Simulation summary

## NaSiBO4 (#173)
r2SCAN meta-GGA results
remark: signs depend on the cell's orientation
r13 (electronic contribution): 0.05 pm/V
r51 (electronic contribution): 0.05 pm/V
r41 (electronic contribution): 0.00 pm/V
r33 (electronic contribution): -0.05 pm/V

## Ti-Pd-Al compound Ti6Pd7Al16 (#225)
r2SCAN meta-GGA results
remark: without LO-TO splitting
ω_max(Γ): 397 cm-1

## calcium zinc germanide CaZnGe (#194)
HSE06 with spin–orbit coupling results
undoped thermopower S at 300 K with relaxation time inversely proportional to the DOS: 92 μV K⁻¹
undoped thermopower S at 600 K with relaxation time inversely proportional to the DOS: 72 μV K⁻¹
undoped thermopower S at 900 K with relaxation time inversely proportional to the DOS: 64 μV K⁻¹

## Cs2B12H12 (Fm-3), at 300 K
r2SCAN meta-GGA results
frequency at 50% cumulative lattice thermal conductivity: 23 cm-1
frequency at 90% cumulative lattice thermal conductivity: 51 cm-1

## magnesium mercury selenide Mg3HgSe4 (#31)
r²SCAN+rVV10 results
E_hull: 30 meV/atom
E_coh per atom: 3.26 eV atom⁻¹
crystallographic density Dx: 4.57 g/cm^3
SOC-corrected formation energy: -1.140 eV atom⁻¹

## magnesium beryllium selenide MgBeSe2 (#8), p-type carriers
r²SCAN with spin–orbit coupling results
S (300 K, doping 1e+18 cm⁻³): 497 μV K⁻¹
S (300 K, doping 1e+19 cm⁻³): 304 μV K⁻¹
S (300 K, doping 1e+20 cm⁻³): 141 μV K⁻¹
S (300 K, doping 1e+21 cm⁻³): 59 μV K⁻¹

## CoTi4(PO4)6 (#148), T = 300 K
r²SCAN+U results
heat-carrier mean free path (median): 26 nm
median speed of heat-carrying phonons: 3.5 km/s
median relaxation time of heat-carrying phonons: 7.7 ps

## alpha-FeO(OH), T = 300 K
r²SCAN+U results
frequency at 50% cumulative lattice thermal conductivity: 81 cm-1
frequency at 90% cumulative lattice thermal conductivity: 226 cm-1